Simulation summary

## trigonal Al2Fe3Si [P-3m1], (10-12) slab
r²SCAN results
surface energy: 1.77 J/m2

## hexagonal Al3FeTa2 [P63/mmc], (20-21) slab
r²SCAN results
surface energy: 2.21 J/m2

## tetragonal Co2CeSi2 [I4/mmm], (105) slab
r²SCAN results
surface energy: 1.68 J/m2

## orthorhombic NiTi3C [Cmcm], (023) slab, spin-unpolarized
r²SCAN results
surface energy: 2.34 J/m2

## orthorhombic Cu4Hf3Si4 [Immm], (015) slab
r²SCAN results
surface energy: 1.77 J/m2

## Y3Ni2Ga9 [Immm], (130) surface, no spin
r²SCAN results
surface energy: 1.15 J/m2

## orthorhombic Cu32Ba16O31S [Imm2], (100) slab
r²SCAN results
surface energy: 0.66 J/m2

## rhombohedral In7Te10 [R32], (13-41) slab
r²SCAN+rVV10 results
remark: perhaps lowered by a distortion
surface energy: 0.42 J/m2

## cubic RuNiTh2 [Fm-3m], (110) slab, spin-unpolarized
r²SCAN results
surface energy: 0.86 J/m2

## monoclinic Sc3BiS6 [P21/m], (100) slab
r²SCAN+rVV10 results
surface energy: 0.75 J/m2

## rhombohedral Sc5Li3Te8 [R-3m], (01-15) slab
r²SCAN+rVV10 results
surface energy: 0.65 J/m2

## Ti5Ge4 [Pnma], (010) surface
r²SCAN results
surface energy: 1.64 J/m2